{"formula": "PbZrO2Se", "sg": "No. 99", "case": "-1% equibiaxial strain in (100)", "xc": "GLLB-SC", "hole mass (harmonic mean over directions) [m_e]": 0.696}